Task: estimate the rev-vdW-DF2 result for adsorbed SiHCl₃ on tetragonal WSi₂(112) (Si termination, 8.0 Cl/nm² preadsorbed) (cell cross-section 1.24 nm^2) (remark: the surface itself rearranges; the layer rearranges into a lower form than its reference; may include a further rebuilding of the surface).
Answer: r_max(Cl–Si), adsorbate-internal bonds 2.05 angstrom and Si–H bond length in the adsorbate 1.48 angstrom

Q: What does rev-vdW-DF2 give for SiCl4 adsorbed on Si-terminated TaSi2(10-12) precovered with 6.5 I per nm² (1.53 nm² cell) (remark: the surface itself rearranges; an adsorbed state may be short-lived; the search may have missed a lower arrangement of the layer)?
A: The r_max(Cl–Si), adsorbate-internal bonds is 2.04 angstrom.